Calculated properties

When a suspended (111)-oriented film, 1.76 nm in thickness, of Rh [Fm$\bar{3}$m] (8-atomic-layer slab, ordered N adsorption on the top side at a coverage of 8 × 10¹⁴ atoms/cm², conduction along [10$\bar{1}$] at 300 K) is calculated with PBEsol on rescaled r2SCAN geometries (remark: not checked against measurements; functionals differ widely on its moments), the ballistic conductance per width G/W at -0.2 eV relative to the Fermi level is 36.0 G₀/nm, the ballistic conductance per width G/W at -0.1 eV relative to the Fermi level is 37.1 G₀/nm, the ballistic conductance per width G/W at +0.1 eV relative to the Fermi level is 34.3 G₀/nm and the ballistic conductance per width G/W at +0.2 eV relative to the Fermi level is 33.3 G₀/nm. When Al on C's site in 4H-SiC [P63mc] (in its lowest form at each charge) is calculated with r2SCAN meta-GGA (remark: the same atoms are lower as another defect; the spin is unsure; not checked against measurements), the (+/0) thermodynamic transition level above the valence band edge is 1.10 eV, the shift per unit pressure of the (+1/0) defect level measured from the valence band edge, E$_T$ − E$_V$ is 8 meV/GPa and the d(E$_C$ − E$_T$)/dp, +1/0 level is -6 meV/GPa. We ran LAK on r2SCAN geometries on an H atom (of a hydroxyl; nearest O at 0.969 and 2.08 Å; its O has Ga at 1.97 Å (which has 4 O), In at 2.19 Å (6 O)) at interstitial H (charge -1; as a hydroxyl; nearest metals Ga at 2.4 Å, Ga at 2.5 Å, Zn at 2.5 Å, Ga at 2.8 Å and In at 2.8 Å) in InGaZnO$_4$ (amorphous, quench rate = 3 K/ps) (remark: such values missed their lab check, which had only other elements; a learned potential made the glass; the structure isn't a minimum in HSE06; metals trap two of the electrons, and in HSE06 such forms are almost never as stable as charge +1; includes a lasting rearrangement of the glass) and found that its ²H C_Q is 0.282 MHz and its asymmetry parameter of the nuclear quadrupole interaction is 0.04. When a free-standing (11-20) film of 14 cation layers cut from wurtzite (P63mc) ZnO (bare) is calculated with one-shot HSE06 on r2SCAN+rVV10 orbitals and geometries (remark: not checked against measurements; the k-mesh can miss a band edge), the average ionization potential of the two surfaces is 7.29 eV, the electron affinity χ (two-surface average) is 4.61 eV and the calculated E$_{gap}$ (counting any surface states) is 2.69 eV. We ran ωB97M-V/SMD//B3LYP-D4 on the second transition state in the aqueous cleavage of the Si-Si bond of Si(OH)3-SiH3 (a cluster model of silicon) by HF2⁻ (4 further explicit waters, etchant at 1 mol/L, associative path; at this point: Si-Si breaks and 3 H transfers) and found that its Si–Si(leaving group) Wiberg bond index is 0.13, its IAO net charge q(Si) of the central atom is 1.96 e and its net atomic charge of the leaving Si from IAO population analysis is -0.31 e. We ran RPBE + harmonic transition-state theory on rescaled rev-vdW-DF2 geometries and vibrations on inward transport of hydrogen atoms at the (110)-oriented niobium surface (1.6 hydrogen atoms nm⁻², surface to subsurface (depth ≤ 2.15 Å), most stable site in each region, no quantum tunneling) and found that its lg(k/s⁻¹) at 200 °C is 3.2, its lg(k/s⁻¹) at 300 °C is 4.9 and its lg(k/s⁻¹) at 400 °C is 6.1. When an O atom (in CO2; bonded to C) of reacted CO2 (turned into C2H3O2 (with CH3 from the slab, on Si)) on amorphous SiO2 with 4.1 Si-CH3 per nm² (coverage 0.69 per nm²) is calculated with PBEsol ΔSCF on r2SCAN+rVV10 geometries (remark: its lab check passed, but had no case like this; one small patch, and a learned potential made the glass; other products may be lower), the BE(O 1s) relative to E$_{vac}$ of the surface prior to adsorption (single-line experimental calibration) is 536.94 eV and the O 1s binding energy shift relative to the substrate peak is -0.36 eV. When a Ga dangling bond back-bonded to three N atoms near the HfO$_2$/GaN(0001) interface (0.7 Å into the GaN from interface 1, the Ga face, (0001), of GaN against HfO2, total charge +1, reaction: Ga-H + H on an anion → bare Ga + H2) is calculated with HSE06 hybrid DFT (remark: one path at one site in one model; not checked against measurements), the energy of the initial configuration referenced to the lone neutral dangling bond, a free H$_2$ molecule and a hole at the GaN VBM is -3.38 eV, the transition state (TS) energy with the zero set at the non-interacting neutral dangling bond, gas-phase H$_2$ and GaN valence-band-edge hole is -2.56 eV and the energy of the reaction end point, taking the isolated charge-neutral dangling bond plus H$_2$(g) plus a hole at the GaN VBM as zero is -2.95 eV. We ran r2SCAN+rVV10 on wurtzite Al$_{0.83}$Sc$_{0.17}$N containing 8.33 at.% indium relative to total cations (fully relaxed Al$_{36}$Sc$_8$In$_4$N$_{48}$ supercell, one special quasi-random structure) (remark: this method missed its lab check) and found that its basal-plane high-frequency permittivity ε$_∞$,11, 3 ∥ c is 4.78 and its ε∞ (E ∥ c) is 5.00. When tBuCOOH adsorbed on TiN(111), with a full layer of O in the places of the next N (coverage 1.08 per nm², reacted: split into C5H9O2 (on Ti) and H (on O), 1 O-H bond opened) is calculated with rev-vdW-DF2 (remark: not checked against measurements; an idealized termination; other products may be lower), the reactive chemisorption energy, gas-phase reference (negative = exothermic) is -1.18 eV. When gaseous SiMe2I2 (name: diiododimethylsilane) is calculated with ωB97M-V//ωB97X-D3(BJ), the proportion of I 5p character in the vertically ionised molecular orbital is 99 % and the root-mean-square radius of the orbital emptied on vertical ionisation is 2.5 Å. We ran harmonic transition-state theory on rev-vdW-DF2 on the reaction step Ta(NH)Cl$_4$(ad) → Ta(HCl)NCl$_3$(ad) over ε-TaN(10$\bar{1}$1) with nitrogen termination (remark: this method missed its lab check on barriers; a bond is so stretched that an adsorbate may be little more than its pieces; the barrier may be too low, as DFT didn't follow the whole path; the barrier may be far too high, as the path may not begin at the reactant's lowest pose) and found that its log₁₀ of the forward rate constant k$_f$ (s⁻¹) at 200 °C is -14.2, its log₁₀ of the forward rate constant k$_f$ (s⁻¹) at 300 °C is -9.4 and its log₁₀ of the forward rate constant k$_f$ (s⁻¹) at 400 °C is -6.0. When the point defect Se$_{\mathrm{Ge}}$ in Ge-I (neutral charge state, defect density 1×10²⁰ cm⁻³) is calculated with r2SCAN + T-matrix and Boltzmann transport (remark: this method missed its lab check; rough, as its electronic state depends on the k-points; sensitive to a small gap between the defect's levels), the avg. phonon-defect relaxation rate 1/τ$_{def}$ (f = 0.5 THz) is 0.11 ns⁻¹, the avg. phonon-defect relaxation rate 1/τ$_{def}$ (f = 1 THz) is 2.1 ns⁻¹, the avg. phonon-defect relaxation rate 1/τ$_{def}$ (f = 1.5 THz) is 19 ns⁻¹, the avg. phonon-defect relaxation rate 1/τ$_{def}$ (f = 2 THz) is 69 ns⁻¹, the avg. phonon-defect relaxation rate 1/τ$_{def}$ (f = 3 THz) is 36 ns⁻¹ and the avg. phonon-defect relaxation rate 1/τ$_{def}$ (f = 4 THz) is 30 ns⁻¹. We ran RPBE on the Nb adatom on the Al-terminated D0_22-Al$_3$Nb(101) surface (bulk-terminated, minimum-surface-energy termination) (remark: not checked against measurements; its lowest form is Nb on Al's site plus Al adatom; this ideal face wouldn't be stable in equilibrium) and found that its effective formation energy, measured from the perfectly stoichiometric bulk crystal at 300 °C is 0.68 eV. We ran GGA-PBEsol on the Ir self-interstitial diffusing along a grain boundary in CsCl-type IrAl (Σ5 symmetric tilt, (310) plane, [001] axis) (remark: not checked against measurements) and found that its migration activation energy E$_a$,m parallel to [001] is 2.22 eV. When aqueous [ZnBr(H2O)5]⁺ (octahedral, singlet) is calculated with B3LYP-D4/C-PCM with 12 explicit outer waters, the mean Zn–Br bond distance is 2.629 Å, the mean Zn–O(aqua) distance is 2.159 Å, the number of H-bonds donated to outer-shell waters is 10 and the number of hydrogen bonds donated to the solute by outer-shell water molecules is 7.